Calculated properties

Formula & Space group & System & Theory & Remark & Result \\
\hline
the C54 TiSi2(001) / 2.6 O atoms per nm² / bcc Mo(110) junction & - & listed from the bottom up, matched at 4:11 surface cells, strained by up to 2%, each crystal's close-packed rows turned from the last one's by 13°, with a the shortest axis and c the longest & DFT-PBEsol & the same calculation in r2SCAN missed its lab check; an idealized interface & work of separation W$_{sep}$ at the weakest plane 2.46 J m-2 \\
amorphous HfO$_2$ with 6.7 OH/nm² & - & isopropanol adsorbed, 1.19 nm² of surface per supercell & HSE06-D3(BJ)//r2SCAN+rVV10 & not checked against measurements; one patch of a glass that a learned potential made & energy of molecular adsorption, with negative values meaning bound -1.26 eV \\
gaseous SiCl2(py) & - & name: dichloro(pyridine)silicon & ωB97M-V without VV10//ωB97X-D3(BJ) & - & dipole moment 8.03 D \\
P2O5-SiO2 glass with an atomic ratio Si:P of 8:1 (model composition Si$_{32}$P$_4$O$_{74}$) & - & reaction P=O + HF → P(F)-OH of one molecule with one P=O bond, at a 1.45 Å bond chosen as representative, where the P under attack has four O neighbors at 1.45, 1.55, 1.55 and 1.59 Å and the O of the double bond is bonded to 1 P & rev-vdW-DF2 on r2SCAN+rVV10 geometries & not checked against measurements; the glass is a bond-switching model & energy of the unreacted molecule adjacent to the bond vs. the isolated molecule and guest-free glass -0.65 eV \\
AlMe3 adsorbed on Ge(100)-(2×1), with one SH and one H on each dimer, and every SH on the same side of the row & - & coverage 0.78 per nm², reacted: split into AlC2H7S (with SH from the surface, unbound) and CH3 (on Ge), 1 Al-C bond opened & HSE06-D3//r2SCAN+rVV10 & not checked against measurements; counts from the monomer, though the vapour can be largely dimers; other products may be lower & reactive chemisorption energy, gas-phase reference (negative = exothermic) -1.04 eV \\
Ta(CH$_3$C(CH$_2$)CH$_3$)Br$_4$* dissociation to TaBr$_4$* and CH$_3$C(CH$_2$)CH$_3$* on Al-terminated Al$_3$Ta(110) & - & - & rev-vdW-DF2 & - & breaking Ta-C bond distance at the TS 2.41 Å; magnitude of the imaginary frequency at the transition state in the rigid-slab approximation 76 1/cm; net QTAIM charge on the adsorbate in the transition state -1.61 e; ΔZPE‡ (forward) 0.06 eV \\
initial complex of TaF$_5$ with Al(CH$_3$)$_2$Cl on the gas-phase ligand-exchange pathway to TaClF$_4$ + Al(CH$_3$)$_2$F & - & S = 0 & ωB97X-D3(BJ) & - & ΔS(298 K, 1 bar) relative to separated reactants -183.3 J/(mol K); additional inter-reactant Ta–C bond distance 2.36 Å; Mayer bond order for the additional inter-reactant Ta-C bond 0.64; q$_{Hirshfeld}$ (first reactant fragment) -0.05 e \\
H/Si(001)-(2×1), H-covered everywhere but the reaction site & - & reaction Si2H6(g) → SiH3* + SiH3* (dissociative adsorption; SiH3 goes to the Si atom and SiH3 to the Ge atom) at the two atoms of one dimer (bare Si and bare Ge), slab model with a 2.36 nm² lateral cell & rev-vdW-DF2//r2SCAN+rVV10 & not checked against measurements & ΔE$_{ads}$ before reaction (negative if bound) -0.51 eV; reaction energy relative to the separated reactants -2.16 eV \\
gas-phase reaction Zn(NHMe)2 → Zn(NHMe) + NHMe & - & - & a collision-limit estimate on PBE0-D3(BJ) & not checked against measurements & upper-limit estimate of log10(k$_∞$ / s⁻¹) at T = 200 °C -14.1; upper-limit estimate of log10(k$_∞$ / s⁻¹) at T = 300 °C -8.2; upper-limit estimate of log10(k$_∞$ / s⁻¹) at T = 400 °C -4.1 \\
gas-phase dissociative ionization e⁻ + Ni(C2Me2)(CO)2 → Ni(CO)2 + MeC≡CMe⁺ + 2 e⁻ & - & C2Me2: 2-butyne & B2GP-PLYP-D3(BJ)//ωB97X-D3(BJ) & not checked against measurements & thermodynamic threshold (T = 0 K) 11.05 eV \\
SiOCH model surface of methylated a-SiO$_2$ (2.8 Si-CH$_3$/nm², 1.4 OH/nm²) & - & reaction O-H* + MoO2Br2 → O-MoOBr2(OH)*, in-plane cell area 1.45 nm², pressure of the gas 10 Pa & transition-state theory on optB88-vdW//r2SCAN+rVV10 & r2SCAN+rVV10 missed its lab check on sticking probabilities; one patch of a glass that a learned potential made; the slab may have a lower form; with estimated vibrations & log10 of the rate constant from the adsorbed state in s⁻¹ at 250 °C 2.6 \\
germanium–arsenic neutral-atom pair in isolation & - & lowest-energy electronic solution found, head-on encounter, energy as E$_{CM}$ & scalar-relativistic Hartree-Fock & not checked against measurements & closest-approach distance at 1 eV 1.851 Å; closest-approach distance at 3 eV 1.739 Å; closest-approach distance at 10 eV 1.532 Å; closest-approach distance at 30 eV 1.298 Å; closest-approach distance at 100 eV 1.023 Å; closest-approach distance at 300 eV 0.805 Å \\
diffusion of the Ni vacancy along the (111) twin boundary in MnP-type NiSi & - & - & DFT-PBEsol & not checked against measurements & energy of the defect at the boundary minus that of the same defect in bulk NiSi -0.36 eV \\
bare Mo(110) vs. AlN(0001) with θ(NH$_2$) = 0.75 and θ(NH$_3$) = 0.25 per top Al atom & - & initial uptake of MoO2Cl2 with no inhibitor, precursor partial pressure 10 Pa & transition-state theory on r2SCAN+rVV10 (no better than guessing on published processes) & this method missed its lab check on sticking probabilities; first steps on ideal surfaces, not a film's selectivity; the limits are for a further step that takes 1 s or no time; this approach missed its lab check on selectivity; uptake on AlN is rough; uptake on Mo(110) may be too high & lower bound on the uptake rate on Mo(110) relative to that on AlN at 250 °C, as log10 2.1; lower bound on the uptake rate on Mo(110) relative to that on AlN at 400 °C, as log10 2.9; lower bound on the uptake rate on Mo(110) relative to that on AlN at 550 °C, as log10 3.4; upper bound of log_10(r_Mo(110)/r_AlN), r = uptake rate, at 250 °C 5.4; upper bound of log_10(r_Mo(110)/r_AlN), r = uptake rate, at 400 °C 5.5; upper bound of log_10(r_Mo(110)/r_AlN), r = uptake rate, at 550 °C 5.5 \\
m-zirconia & - & point defect Cl$_{O}$, charge 0, spin 1/2, on the O site with 3 Zr at a mean 2.09 Å, about C1 symmetry, nucleus: Zr with 7 O at 2.06 to 2.28 Å, 3.12 Å from the atom with the most spin & DD-PBE0 on HSE06 geometries & hardly checked against measurements for such a metal; the orbital term is left out, and may be large; the isotropic part lacks core polarization & ⁹¹Zr dipolar hyperfine term T (A∥ = a$_{iso}$ + 2T) -6.67 MHz \\
AlMeCl2 adsorbed on Si(100)-(2×1), with one H on each dimer atom & - & coverage 0.85 per nm², intact & HSE06-D3//r2SCAN+rVV10 & not checked against measurements; counts from the monomer, though the vapour can be largely dimers & E$_{ad}$ (negative values indicate attraction to the surface) -0.84 eV \\
an O vacancy with added NH near the interface of amorphous HfO2 on amorphous In2O3 & - & 1.0 Å into the amorphous HfO2 from interface 1 & DFT-HSE06 & one site in one model; a lower structure may be missing; the passivant doesn't stay bonded at the defect; its depth differs with its charge; not checked against measurements & E$_b$ vs. free NH radical (E$_F$ = E$_{VBM}$ of a-In$_2$O$_3$, positive if bound) 5.28 eV; NH binding energy referenced to the isolated radical (Fermi level at the center of the amorphous In$_2$O$_3$ bandgap, positive if favorable) 3.24 eV \\
fourth transition state in the aqueous cleavage of the Si-F bond of SiF3-F by NH3 & - & 3 further explicit waters, etchant at 1 mol/L, associative path; at this point: Si-F breaks and 3 H transfers & B3LYP-D4/C-PCM & - & interatomic distance r(Si-F) for the bond to the departing group 2.388 Å; modulus of the imaginary frequency ω$_i$ 88 1/cm \\
the gas-phase dissociative electron attachment e⁻ + HCOOH → O2CH⁻ + H & - & parent molecule: formic acid & r2SCAN-D4//ωB97X-D3(BJ) & not checked against measurements & thermodynamic threshold (T = 0 K) 1.18 eV \\
wurtzite GaN with Sc on 8.33% of the cation sites & - & (0001) film at +2% biaxial strain, one quasi-random Ga44Sc4N48 cell, lowest unconstrained path found for polarization reversal in 48 formula units & DFT-r2SCAN & not checked against measurements & barrier height for polarization switching 96.4 meV per formula unit \\
TiN (titanium nitride) & Fm-3m & under [221] uniaxial tensile stress & DFT-r2SCAN & past the first instability in r2SCAN & interatomic distance of the most elongated Ti-N neighbor pair at 30% strain in tension 2.422 Å; interatomic distance of the most elongated Ti-N neighbor pair at 32.5% strain in tension 2.455 Å; interatomic distance of the most elongated Ti-N neighbor pair at 35% strain in tension 2.489 Å; interatomic distance of the most elongated Ti-N neighbor pair at 37.5% strain in tension 2.523 Å \\
free-standing (100) film of 4 cation layers cut from body-centred tetragonal (P42/mnm) ZnO & - & indexed with a = 5.5 Å, b = 5.5 Å, c = 3.3 Å, no adsorbates & HSE06 on r2SCAN+rVV10 geometries & not checked against measurements & surface energy per unit area (mean of both faces) 0.7 J m-2; ΔE vs. bulk WZ (P63mc) 236.3 meV per cation; energy of the crystal that it was cut from relative to the bulk wurtzite (P63mc) phase 48.9 meV per cation; magnitude of the vacuum-level offset between the two faces 0.01 eV \\
NiCl$_2$/Si$_2$Cl$_6$/H$_2$ thermal ALD process for Ni$_2$Si on Ni-terminated δ-Ni$_2$Si(100) (indexed with b < a < c) & - & doses: 10 Pa for 2 s then 100 Pa for 10 s then 100 Pa for 10 s, with 5 s purges & a mean-field microkinetic model on r2SCAN+rVV10//rev-vdW-DF2 (worse than guessing on published processes) & this model missed its lab check; growth from the precursor alone may be false; a dose's limit may be the assumed depth at some temperatures & lower limit of the ALD temperature window (scanned from 50 to 400 °C) 100 °C; ALD window upper limit (scan range 50–400 °C) 400 °C \\
reaction Ru(MeCp)2* → Ru(MeCp)* + (MeCp)* on Ru(0001) & - & - & RPBE//rev-vdW-DF2 & the saddle is mainly another motion than the bond's breaking & transition-state level on the energy profile, with the gas-phase reactant as zero 1.92 eV \\
CH3CCHC adsorbed on Al/Ir-terminated IrAl(110) & - & - & optB88-vdW//rev-vdW-DF2 & the same calculation in rev-vdW-DF2 missed its lab check & formation energy relative to CH$_4$(g) and H$_2$(g) 4.70 eV \\
O vacancy near the amorphous HfO$_2$/amorphous InGa$_3$Zn$_2$O$_8$ interface & - & 0.1 Å into the amorphous HfO2 from interface 2, total charge +1, reaction: H in the O vacancy → the vacancy + H on a nearby anion & DFT-HSE06 & one path at one site in one model; not checked against measurements & forward activation energy 1.41 eV \\
beta-silicon nitride & - & (C$_{N}$ + C$_{N}$) complex, charge state 0, at the N site with 3 Si neighbors at 1.73 Å & DFT-r2SCAN & such values missed their lab check & N 1s binding-energy shift from the defect-free crystal in the initial-state approximation (average of 3 atoms 2.6 Å from the defect center) -0.35 eV; N 1s binding-energy shift from the defect-free crystal in the initial-state approximation (average of 5 atoms 3.2 Å from the defect center) -0.11 eV \\
the reaction Mo((CH3)3CN)(N(CH3)2)2* → Mo((CH3)3CN)(N(CH3)2)* + N(CH3)2* on Si-terminated Mo3Si(110) & - & - & harmonic transition-state theory on optB88-vdW//rev-vdW-DF2 & the same calculation in rev-vdW-DF2 missed its lab check on barriers & log10 of the rate constant of the forward reaction in s⁻¹ at 200 °C 9.5; log10 of the rate constant of the forward reaction in s⁻¹ at 300 °C 10.1; log10 of the rate constant of the forward reaction in s⁻¹ at 400 °C 10.6; log₁₀(k_−1/s⁻¹), reverse step, per site with θ = 1 for each reacting adsorbate, T = 300 °C 4.2 \\
Si nitride Si-N bond cleavage by H$_2$PO$_4$⁻ (Si(NH$_2$)$_3$-N(SiH$_3$)$_2$ cluster, aqueous phase) & - & associative attack at 1 molar etchant, with 3 more water molecules included explicitly & LC-ωPBE-D3(BJ)/SMD//B3LYP-D4 & this method missed its lab check; probably overstates the barrier, as another protonated group would leave first; ωB97M-V's Si-N barriers are far below those from measured etch rates & maximum Gibbs energy rise from the reactants or any on- or off-path minimum to a later transition state at 25 °C 53.2 kJ mol⁻¹; log10(k$_{Eyring}$/s⁻¹) per bond at 25 °C with 1 mol/L etchant 3.5 \\
the reactant complex of the gas-phase reaction MoOF4 + SiH(NH2)3 → MoH(O)F3 + SiF(NH2)3 & - & singlet; second reactant: a molecular model of a hydride on nitride; surface modeled: silicon nitride & ωB97X-D3(BJ) & - & Mo–F distance (bond broken in the reaction) 1.85 Å; MBO(Mo–F) for the bond broken during the reaction 0.88; Si–H distance (bond broken in the reaction) 1.48 Å; MBO(Si–H) for the bond broken during the reaction 0.97; Mo–H distance (bond formed in the reaction) 3.79 Å; Mayer bond index of the Mo-H bond that the reaction creates 0.00 \\
gaseous InMe3(C2H4) & - & name: (ethylene)trimethylindium & binary-encounter-Bethe (BEB) theory on Hartree-Fock orbitals with an ωB97M-V threshold & not checked against measurements & Maxwellian electron-impact ionization rate coefficient at T$_e$ = 2 eV 6.7e-16 m³/s; Maxwellian electron-impact ionization rate coefficient at T$_e$ = 3 eV 4.6e-15 m³/s; Maxwellian electron-impact ionization rate coefficient at T$_e$ = 5 eV 2.7e-14 m³/s; Maxwellian electron-impact ionization rate coefficient at T$_e$ = 10 eV 1.3e-13 m³/s \\
Si-doped SnO$_2$ (P42/mnm, 2.08% of Sn sites substituted, 5.7×10²⁰ cm⁻³) & - & periodic array of neutral dopants, at the undoped r2SCAN lattice, site symmetry mmm & DFT-r2SCAN & not checked against measurements & mean NN distance d$_{NN}$ of Si 1.855 Å; shortest Si nearest-neighbor distance 1.840 Å; longest first-neighbour distance around the silicon atom 1.886 Å; distance of Si from the ideal lattice position 0.00 Å; mean bond distance between the atom to be replaced and its first neighbours in the perfect host crystal 2.064 Å \\